Calculated properties

Formula, Theory, Remark, Result
Zr2Si (101)/AlN (10-10) interface, r²SCAN+rVV10, this method failed a lab check: work of separation, work of separation 2.24 J/m²
Cmme Pb2OClF(010) on Fd-3m Si(100), r²SCAN+rVV10 with HSE06 band edges, -, valence offset (film less substrate) -2.11 eV; conduction offset (film less substrate) 0.110 eV
"P-3m1 CaMg2Sb2(0001) on Fm-3m Li2Se(110), fit 3", r²SCAN+rVV10, -, work of separation 0.737 J/m²; shortest distance across 2.58 Å; interface dipole 0.0754 eV
"Pm-3m PrHg(100) on Pm-3m CsPbBr3(100), fit 2", r²SCAN+rVV10, -, shortest distance across 2.94 Å; interface dipole -0.266 eV
Cmc21 Zn2PN3(100) on Cmc21 Si2N2O(110), r²SCAN+rVV10, -, work of separation 2.88 J/m²; shortest distance across 1.78 Å; interface dipole -1.35 eV
SiSe2 (010)/AgInS2 (110) interface, r²SCAN+rVV10, -, work of separation 0.178 J/m²; shortest distance across 3.10 Å; interface dipole -0.531 eV
"P-3m1 Ta2C(0001) on P63mc AlN(0001)A, fit 2", r²SCAN+rVV10, this method failed a lab check: work of separation, work of separation 4.64 J/m²
"Ni3Ge (100)/K2SnCl6 (100) stack, fit 2", r²SCAN+rVV10 with HSE06 band edges, this method failed a lab check: a barrier's change between two metals on one substrate, electron barrier 0.564 eV; hole barrier 3.13 eV